| formula | space group | method | result |
|---|---|---|---|
| RbMg4Mn6O15 | Im-3m, no. 229 | r2SCAN+U | unscreened Drude plasma frequency ħω_p 2.41 eV; position of the lowest plasmon resonance 1.33 eV; energy width of the transparent range above the plasmon 0.00 eV; fraction of incident sunlight absorbed by an opaque specimen 76 %; visible light transmittance of a 10 nm film 90 %; average interband contribution to Im(ε) in the 800–2500 nm range 3.6 |
| Pd8Zn2P | P4/mmm, no. 123 | r2SCAN | unscreened Drude plasma frequency ħω_p 4.45 eV; minimum unscreened ħω_p over polarizations 4.27 eV; quasi-static Q_LSPR (−ε1/ε2) at 633 nm 0.32; fraction of incident sunlight absorbed by an opaque specimen 37 %; visible light transmittance of a 10 nm film 22 %; hyperbolic bandwidth 0.00 eV |